DFT results

Nb3Ir contact on 4H-SiC (000-1)
functional: DFT-r2SCAN
interface energy: 1.66 J/m2

Pnnm CrB4 (100)/F-43m AlSb (110) interface
functional: r2SCAN+rVV10
remark: this method failed a lab check: work of separation
work of separation per unit area: 2.67 J/m2

Fd-3m Pd13Te3 (100)/Fm-3m SrSe (100) interface
functional: r2SCAN+rVV10
remark: this method failed a lab check: work of separation
work of separation per unit area: 1.17 J/m2

film of TiN (001) on MnP-type PdSi (111)
functional: r2SCAN+rVV10
interface separation energy: 1.57 J/m2
work of adhesion (limited to the metal's work of cohesion): 1.57 J/m2
θc: 97 °
interfacial separation: 2.09 angstrom

ZrO2 covered by Nb3Fe
functional: DFT-r2SCAN
remark: a learned potential made the glass
vacuum WF of the gate electrode with the dielectric removed: 3.826 eV
unrelaxed Wad: 3.392 J/m2

MoSi2 contact on Si (001), with segregated Al
functional: DFT-r2SCAN
interface energy: 1.67 J/m2

Se in place of Ge or Si at the interface of Si0.75Ge0.25 on Si(001), 1.69×10¹⁴ per cm²
functional: DFT-HSE06
remark: the alloy is an ordered stand-in
site energy w.r.t. the main interface site (substitutional, bulk-like Si): 0.05 eV
E(Si site, 3rd atomic layer of Si) − E(main interface site): 0.05 eV
substitutional impurity energy on the germanium site in the second atomic plane of Si0.75Ge0.25, referenced to the principal interface site: 0.00 eV
site energy when replacing germanium in the interior of Si0.75Ge0.25, with the main interface site taken as zero: -0.01 eV

Ti5Ge3 contact on β-Ga2O3 (001)
functional: DFT-r2SCAN
interface energy: -1.58 J/m2

C2/c Y2SiO5(10-1) on F-43m ZnTe(110)
functional: r2SCAN+rVV10 with HSE06 band edges
valence band lineup (Y2SiO5 measured from ZnTe): -2.64 eV
conduction band lineup (Y2SiO5 measured from ZnTe): 1.89 eV

film of Re (0001) on spinel-type MgGa2O4 (001)
functional: r2SCAN+rVV10
remark: this method failed a lab check: a work of adhesion's change between two substrates
interface separation energy: 1.14 J/m2
work of adhesion (limited to the metal's work of cohesion): 1.14 J/m2
θc: 130 °

Ti2N on InGaAs2(001)
functional: DFT-r2SCAN
interface energy: 0.27 J/m2

film of Sb (0001) on thortveitite-type Y2Si2O7 (110)
functional: r2SCAN+rVV10
interfacial separation: 2.73 angstrom

P6_3/mmc V2AlC (0001)/P4_2/mnm RuO2 (101) interface
functional: r2SCAN+rVV10
work of separation per unit area: 4.98 J/m2
d_min (film–substrate): 1.75 angstrom
contact potential difference V_CPD: -0.54 eV

monolayer MoSe2 on Sb(0001)
functional: r2SCAN+rVV10
work per unit area to rigidly separate the interface: 0.266 J/m2
interfacial spacing: 3.473 angstrom
WF of the contact: 4.225 eV
E_vac(with sheet) − E_vac(without sheet): -0.018 eV

Ti2In5 contact on O-terminated diamond (001)
functional: r2SCAN with HSE06 band edges
remark: this method failed its lab check
n-type Schottky barrier: 3.24 eV
p-type Schottky barrier: 2.06 eV

P6/mmm YSi2 (10-10)/Cmcm TaB (010) interface
functional: r2SCAN+rVV10
work of separation per unit area: 4.18 J/m2
d_min (film–substrate): 2.15 angstrom
contact potential difference V_CPD: 0.21 eV

Cd0.25Mg0.75S/Ge on GaAs(110)
functional: HSE06 with spin–orbit coupling
valence band lineup (Cd0.25Mg0.75S measured from Ge): -2.883 eV
calculated bandgap of Cd0.25Mg0.75S: 3.708 eV
calculated bandgap of Ge: 0.711 eV

Pm-3m Cu3Au (110) contact on Pnma GdAlO3 (001)
functional: r2SCAN+rVV10 with HSE06 band edges
remark: this method failed a lab check: a barrier's change between two metals on one substrate; 4f levels left out
n-type Schottky barrier: 3.81 eV
p-type Schottky barrier: 3.03 eV

Pnma Cr3C2(001) on P-1 HfZrO4(101) [baddeleyite (-101)]
functional: r2SCAN+rVV10
remark: this method failed a lab check: work of separation
work of separation per unit area: 2.04 J/m2

MoSi2 on AlGaN2(0001)
functional: r2SCAN with HSE06 band edges
remark: this method failed its lab check
n-type Schottky barrier: 1.96 eV
p-type Schottky barrier: 2.22 eV

P-4m2 AlInAs2 (001) [zincblende (100)]/P4/nmm LaSF (001) interface
functional: r2SCAN+rVV10 with HSE06 band edges
valence band lineup (AlInAs2 measured from LaSF): 2.24 eV
conduction band lineup (AlInAs2 measured from LaSF): 1.28 eV

B in place of Si at the interface of C49-TiSi2(131) on Si(111), 0.65×10¹⁴ per cm²
functional: DFT-r2SCAN
remark: another sort of site lies lower; an idealized interface; this method failed its lab check
solute segregation energy ΔE_seg referenced to a bulk-like site in Si: -0.51 eV
dopant segregation energy, C49-TiSi2 bulk to interface: -0.01 eV
ΔSBH for electrons (doped − undoped): 0.01 eV

P-3m1 La2O3 (0001)/Pnma NiSi (001) interface
functional: r2SCAN+rVV10
remark: an idealized interface; this method failed its lab check
inverse areal capacitance of the interface with ions held fixed: -0.8 m²/F
extra SiO₂-equivalent thickness with electronic screening only: -0.3 angstrom

ScSi contact on GaN (10-10)
functional: DFT-r2SCAN
interface energy: 0.33 J/m2

ZrO2 covered by crystalline HfW, with 2 interfacial O atoms per nm²
functional: r2SCAN with HSE06 band edges
remark: a learned potential made the glass; doubtful
p-type Schottky barrier: 4.24 eV

I-42d AgInTe2(001) on P-4m2 CdZnTe2(001) [zincblende (100)], fit 4
functional: r2SCAN+rVV10 with dielectric-dependent hybrid r2SCAN band edges
remark: not checked against measurements
valence band lineup (AgInTe2 measured from CdZnTe2): 0.34 eV
conduction band lineup (AgInTe2 measured from CdZnTe2): -0.55 eV

ZrO2 covered by largely disordered CuHf, with 2 interfacial O atoms per nm²
functional: DFT-r2SCAN
remark: a learned potential made the glass; this method failed its lab check
effective work function: 3.565 eV

P-4m2 InGaP2 (112) [zincblende (110)]/Fd-3m Ge (110) interface, lattice match 2
functional: DFT-HSE06
remark: not checked against measurements
valence band lineup (InGaP2 measured from Ge): -0.89 eV
conduction band lineup (InGaP2 measured from Ge): 0.20 eV

Fm-3m CeO2 (111)/R-3m Bi2Te2Se (0001) interface
functional: r2SCAN+rVV10
work of separation per unit area: 0.29 J/m2
d_min (film–substrate): 3.08 angstrom
dipole-induced potential shift at the interface: 0.05 eV

Ga0.6Ge0.4O1.7 deposited on 4H-SiC
functional: r2SCAN with hybrid band edges
remark: a learned potential made the glass
valence band offset (VBO, hole barrier): 3.233 eV

P-1 Nb2Se9 (001)/Pnma Cs2S (001) interface
functional: r2SCAN+rVV10
work of separation per unit area: 0.51 J/m2
d_min (film–substrate): 2.18 angstrom
dipole-induced potential shift at the interface: 1.76 eV

LaIr5 contact on AlGaN2 (0001)
functional: DFT-r2SCAN
interface energy: 0.15 J/m2